α-Ga2O3 (R-3c), Mg on Ga's site by DD-RSH-CAM (remark: a charge may not be stable; this method missed its lab check on levels) → zero-phonon line energy E_ZPL for capture of an electron by the defect with charge 0 4.15 eV, relaxation energy for electron capture in charge state 0 1.63 eV, average phonon energy for electron capture in charge state 0 53 meV, lower bound on the electron–phonon coupling strength (Huang–Rhys S) for electron capture at defect charge 0 30.9, classical barrier for nonradiative electron capture in the 0 charge state 0.97 eV, luminescence band maximum for radiative capture of an electron by the defect with charge 0 2.51 eV
Cp adsorbed on Si-terminated C54-TiSi2(111) by rev-vdW-DF2 (remark: the surface itself rearranges) → q_ads (Bader) -0.40 e, adsorption-induced work function shift Δφ for a surface area of 1.36 nm² per adsorbate -0.41 eV, largest harmonic frequency of the adsorbed species 3148 cm^-1
α-cristobalite SiO2(101) with 4.9 single silanols per nm², band of the bend of OH bonded to Hf and Si (the lower in wavenumber of 2 such; one mode per cell) at the reacting site before the step Hf-O-H* + ZrCl4 → Hf-O-ZrCl3* + HCl (earlier: HfCl4 binds at O-H and loses Cl as HCl, then H2O replaces the grafted group's Cl with OH, releasing HCl (three times)), 1.6 nm² cell by rev-vdW-DF2 (remark: such values missed their lab check in r2SCAN+rVV10; less sure, as it couples to atoms that were held) → ω_harm 498 cm^-1
amorphous InGaZnO4, Ga atom (bonded to 4 O; 3.74 Å from the defect) at an O vacancy holding one H (charge -1; as H on metal; the missing O was bonded to 1 In and 3 Zn; nearest metals In at 1.4 Å, Zn at 2.2 Å, Zn at 2.4 Å, Zn at 3.0 Å and In at 3.2 Å) by LAK on r²SCAN geometries (remark: such values missed their lab check; a learned potential made the glass; metals trap two of the electrons, and in HSE06 such forms are almost never as stable as charge +1; includes a lasting rearrangement of the glass) → ⁷¹Ga C_Q -21.5 MHz
oxidative addition reaction Rh(CH2CHCH2)(CO) + NH3 → RhH(CH2CHCH2)(NH2)(CO) in the gas phase by ωB97X-D3(BJ) → r(N···H) in the product (cleaved bond) 2.65 Å, Mayer bond order (MBO) of the cleaved N–H bond in the product 0.06, length of the newly formed Rh–N bond in the product 1.97 Å, Mayer bond order (MBO) of the newly formed Rh–N bond in the product 0.94, length of the newly formed Rh–H bond in the product 1.51 Å, Mayer bond order (MBO) of the newly formed Rh–H bond in the product 0.92
Cu(111) (clean surface), reaction C4H9S* → C4H8 + SH* at a full inhibitor layer of butanethiol (bound by BuSH → C4H9S* + ½ H2; 6.1 per nm²), A = 1.48 nm² per cell by transition-state theory on rev-vdW-DF2//r²SCAN+rVV10 (remark: r2SCAN+rVV10 missed its lab check on layers' densities and losses; a higher saddle may lie on the way; its electronic state is in doubt; with estimated vibrations) → log10 of the net rate per site in s⁻¹ at 150 °C, for this reaction in the absence of competing ones -10.8, log10 of the net rate per site in s⁻¹ at 250 °C, for this reaction in the absence of competing ones -6.3, log10 of the net rate per site in s⁻¹ at 350 °C, for this reaction in the absence of competing ones -3.2, log10 of the net rate per site in s⁻¹ at 450 °C, for this reaction in the absence of competing ones -0.9
thermal ALD of Ru on Ru(0001) from Ru(acac)3, then HI, then H2, doses: 10 Pa for 2 s then 100 Pa for 10 s then 100 Pa for 10 s, with 5 s purges, acac: acetylacetonate by a mean-field microkinetic model on optB88-vdW//rev-vdW-DF2 (worse than guessing on published processes) (remark: this model missed its lab check; the model has no sink for the precursor's carbon, so any that stays limits growth; no growth of Ru, with solid C favoured; that may be false, as this functional puts deposition too far uphill) → net GPC (Ru, 100 °C) 0.00 atoms/nm²
Si substituted at the Ru position in non-crystalline Ru70Ta30, site-averaged by r²SCAN (remark: a learned potential made the glass) → Bader partial charge of silicon 0.17 e, atoms-in-molecules (AIM) volume of Si 12.1 Å^3, Si magmom 0.0 μ_B, NN distance around Si 2.40 Å
Ca atom adsorbed on the Ca-terminated (001) surface of Al4Ca (space group I4/mmm), unreconstructed surface, lowest-energy termination by RPBE (remark: not checked against measurements; uses lower magnetic states in which it wasn't relaxed; this ideal face wouldn't be stable in equilibrium) → effective formation energy with chemical potentials set by the stoichiometric bulk crystal at 300 °C 2.50 eV
InP(100)-(2×2), ending in P dimers with one H each, etch step *PH + HBr(g) → Br (on 2 In) + *PH-H (HBr splitting its H-Br bond), surface area of 1.39 nm² per cell by r²SCAN+rVV10 → zero-point correction to the activation barrier from the adsorbed state -0.04 eV, ZPE(TS) − ZPE(separated reactants) -0.03 eV, zero-point vibrational energy correction to the adsorption energy before reaction 0.01 eV, zero-point correction to ΔE_r, infinitely separated reactants to product 0.07 eV
a shorted capacitor of tetragonal (P4mm) PbTiO3 (001) between TiN(001) electrodes, 16 cation planes thick, ending in TiO2 below and PbO above, rock-salt TiN strained to fit the film, abrupt single-domain model, polarized toward the top interface by LDA on r²SCAN+rVV10 geometries (remark: not checked against measurements; the electrode is strained by up to 8.1%; sensitive to the k-mesh; carriers spilled into the film in r2SCAN+rVV10, so barriers and fields reflect a pinned band edge, not the interface) → E_z in the film (+z along the out-of-plane polarization) -0.6 MV/cm
anatase TiO2 with 2 Ga for Ti and 2 interstitial H in 8 formula units, lowest arrangement found, stress-free, space group P21, the ideal anatase cell's axes a ≤ b, single domain at 0 K and fixed strain by GGA-PBEsol (remark: the same calculation in r2SCAN+rVV10 missed its lab check) → mean static dielectric constant ε_0 36.6, ε_a(0) 45.5, total (electronic + ionic) dielectric constant along b 45.5, static ε_r along c 18.8